Computed values

According to r2SCAN+rVV10, As1 Ba12 Pt5 (space group C2/m) has a Ba 5p orbital occupancy per atom of 6.0, an occupied Ba 5p band center relative to the Fermi level of -14.17 eV, a Pt 5d orbital occupancy per atom of 9.5, an occupied Pt 5d band center relative to the Fermi level of -2.99 eV, an As 4s orbital occupancy per atom of 1.8 and an occupied As 4s band center relative to the Fermi level of -9.74 eV.

According to DFT-r2SCAN, Al3 Mg2 Ru1 (space group P63/mmc) has a plasma energy of 4.55 eV, a root mean square (RMS) electron velocity on the Fermi surface of 4.73 ×10⁵ m/s, a figure of merit ρ0λ of 12.4 ×10⁻¹⁶ Ω m², a minimum plasma energy ħω_p of 3.55 eV, a largest principal value of ωp of 6.09 eV and a ρλ product along the best axis of 7.74 ×10⁻¹⁶ Ω m².

According to DFT-r2SCAN, Co1 Ge2 Sr1 (space group Cmcm) has a nearest-neighbour bond length d(Co–Ge) of 2.33 Å and a nearest-neighbour bond length d(Sr–Ge) of 3.21 Å.

According to r2SCAN+U+rVV10, Cl6 Cs2 Li1 Ni1 (space group P-3m1) has a Ni 3d contribution to N(EF) in states per eV per Ni atom of 0.60 and a Cl 3p contribution to N(EF) in states per eV per Cl atom of 0.50.